DFT results

Compound & Functional & Remark & Common logarithm of the desorption rate coefficient k$_{des}$ in s⁻¹ at 200 °C & Common logarithm of the desorption rate coefficient k$_{des}$ in s⁻¹ at 300 °C & Common logarithm of the desorption rate coefficient k$_{des}$ in s⁻¹ at 400 °C \\
\hline
MoO$_2$ on Mo(110) & detailed balance with unit sticking on RPBE//rev-vdW-DF2 & the same calculation in rev-vdW-DF2 missed its lab check on binding energies; some starts fell apart, so it may be short-lived & -31.9 & -23.1 & -17.0 \\